First-principles data

## SiGe (F-43m) with Sn replacing 3.7% of the Ge atoms (8.7×10²⁰ cm⁻³), ordered alloy, neutral dopants in a periodic supercell, undoped r2SCAN lattice parameters, without SOC
LAK on r2SCAN geometries results
remark: not checked against measurements
rms electron–defect scattering matrix element of the dopant multiplied by supercell volume Ω, for q = 1.07 Å⁻¹ at 0.12 eV from the conduction band edge: 5 eV Å³

## β-Ga2O3 (C2/m) with S on 5.56% of the O sites (3.2×10²¹ cm⁻³), periodic array of neutral dopants, site beside 3 Ga (1 of them tetrahedral), at the undoped r2SCAN lattice, no spin-orbit coupling
HSE06 on r2SCAN geometries results
remark: not checked against measurements
rms electron–defect scattering matrix element of the dopant multiplied by supercell volume Ω, for q = 0.87 Å⁻¹ at 1.74 eV from the conduction band edge: 12 eV Å³

## Sn-doped InGaZnO₄ (R3m, 11.1% of Ga sites substituted, 1.4×10²¹ cm⁻³), ordered uncharged dopants in a crystal with separate gallium and zinc layers, r2SCAN-optimized lattice of the undoped material, spin-orbit effects ignored
r2SCAN meta-GGA results
remark: not checked against measurements
rms electron–defect scattering matrix element of the dopant multiplied by supercell volume Ω, for q = 0.73 Å⁻¹ at 1.51 eV from the conduction band edge: 120 eV Å³

## 3C-SiC (space group F-43m) doped with 1.5×10²¹ cm⁻³ Bi occupying 3.12% of the C sites, neutral dopants arranged periodically, fixed undoped r2SCAN cell, without spin-orbit interaction
r2SCAN meta-GGA results
remark: not checked against measurements
rms electron–defect scattering matrix element of the dopant multiplied by supercell volume Ω, for q = 1.44 Å⁻¹ at 0.00 eV from the conduction band edge: 170 eV Å³

## Zn-site-doped InGaZnO₄ (R3m, Al/(Al + Zn) = 6.25 at.%, N_Al = 7.7×10²⁰ cm⁻³), ordered uncharged dopants in a crystal with separate gallium and zinc layers, r2SCAN-optimized lattice of the undoped material, spin-orbit effects ignored
LAK on r2SCAN geometries results
remark: not checked against measurements
rms electron–defect scattering matrix element of the dopant multiplied by supercell volume Ω, for q = 0.60 Å⁻¹ at 1.09 eV from the conduction band edge: 3 eV Å³

## F-43m GaAs with [Sn_Ga] = 1.4×10²¹ cm⁻³ (6.25% of Ga sites), neutral dopants arranged periodically, fixed undoped r2SCAN cell, without spin-orbit interaction
TASK on r2SCAN geometries results
remark: not checked against measurements
rms electron–defect scattering matrix element of the dopant multiplied by supercell volume Ω, for q = 1.11 Å⁻¹ at 0.41 eV from the conduction band edge: 66 eV Å³

## Al-doped InGaZnO₄ (R3m, 25% of In sites substituted, 3.1×10²¹ cm⁻³), ordered uncharged dopants in a crystal with separate gallium and zinc layers, r2SCAN-optimized lattice of the undoped material, spin-orbit effects ignored
r2SCAN meta-GGA results
remark: not checked against measurements
rms electron–defect scattering matrix element of the dopant multiplied by supercell volume Ω, for q = 1.12 Å⁻¹ at 2.69 eV from the conduction band edge: 18 eV Å³

## hexagonal SiC (4H, P6₃mc) with 1.0×10²¹ Sb atoms/cm³ occupying 2.08% of the C positions, periodically repeated neutral dopants, h site coordinated by 4 Si, r2SCAN lattice constants of the pristine host, site symmetry 3m, no SOC
HSE06 on r2SCAN geometries results
remark: not checked against measurements; another form is close in energy, and other methods may prefer it
rms electron–defect scattering matrix element of the dopant multiplied by supercell volume Ω, for q = 1.18 Å⁻¹ at 0.00 eV from the conduction band edge: 100 eV Å³

## InGaZnO4 (R3m) with Si on 4% of the In sites (4.9×10²⁰ cm⁻³), crystal with Ga and Zn in separate layers, periodic array of neutral dopants, at the undoped r2SCAN lattice, no spin-orbit coupling
LAK on r2SCAN geometries results
remark: not checked against measurements
rms electron–defect scattering matrix element of the dopant multiplied by supercell volume Ω, for q = 0.50 Å⁻¹ at 0.80 eV from the conduction band edge: 29 eV Å³

## C2/m β-Ga₂O₃ with 8.33% Mo-for-Ga substitution (3.2×10²¹ dopants per cm³), uncharged dopants in a regular array, each next to 6 oxygen atoms, r2SCAN lattice as before doping, SOC ignored
r2SCAN meta-GGA results
remark: not checked against measurements
rms electron–defect scattering matrix element of the dopant multiplied by supercell volume Ω, for q = 0.87 Å⁻¹ at 1.74 eV from the conduction band edge: 23 eV Å³

## 3C-SiC (space group F-43m) doped with 1.5×10²¹ cm⁻³ Sn occupying 3.12% of the C sites, neutral dopants arranged periodically, fixed undoped r2SCAN cell, without spin-orbit interaction
r2SCAN meta-GGA results
remark: not checked against measurements
rms electron–defect scattering matrix element of the dopant multiplied by supercell volume Ω, for q = 1.44 Å⁻¹ at 0.00 eV from the conduction band edge: 92 eV Å³

## 4H-SiC (space group P6₃mc) with 1.56% of the C atoms replaced by Sb (7.6×10²⁰ cm⁻³), periodically repeated neutral dopants, h site coordinated by 4 Si, r2SCAN lattice constants of the pristine host, site symmetry 3m, no SOC
r2SCAN meta-GGA results
remark: not checked against measurements; another form is close in energy, and other methods may prefer it
rms electron–defect scattering matrix element of the dopant multiplied by supercell volume Ω, for q = 1.18 Å⁻¹ at 0.00 eV from the conduction band edge: 150 eV Å³

## SnO2 (P42/mnm) with Sb on 6.25% of the Sn sites (1.7×10²¹ cm⁻³), periodic array of neutral dopants, at the undoped r2SCAN lattice, no spin-orbit coupling
TASK on r2SCAN geometries results
remark: not checked against measurements
rms electron–defect scattering matrix element of the dopant multiplied by supercell volume Ω, for q = 0.82 Å⁻¹ at 1.90 eV from the conduction band edge: 120 eV Å³

## cubic SiC (3C, F-43m) doped with 7.6×10²⁰ cm⁻³ As (1.56% of the C sites), neutral dopants arranged periodically, fixed undoped r2SCAN cell, without spin-orbit interaction
TASK on r2SCAN geometries results
remark: not checked against measurements
rms electron–defect scattering matrix element of the dopant multiplied by supercell volume Ω, for q = 1.44 Å⁻¹ at 0.00 eV from the conduction band edge: 120 eV Å³

## GaN (space group P6_3mc) doped with 9.2×10²⁰ cm⁻³ of S replacing 2.08% of the N atoms, neutral dopants arranged periodically, fixed undoped r2SCAN cell, without spin-orbit interaction
r2SCAN meta-GGA results
remark: not checked against measurements
rms electron–defect scattering matrix element of the dopant multiplied by supercell volume Ω, for q = 0.61 Å⁻¹ at 1.21 eV from the conduction band edge: 35 eV Å³

## P42/mnm SnO₂ containing 8.6×10²⁰ Mo atoms/cm³ in place of 3.12% of the Sn atoms, neutral dopants arranged periodically, fixed undoped r2SCAN cell, without spin-orbit interaction
TASK on r2SCAN geometries results
remark: not checked against measurements
rms electron–defect scattering matrix element of the dopant multiplied by supercell volume Ω, for q = 0.66 Å⁻¹ at 1.28 eV from the conduction band edge: 81 eV Å³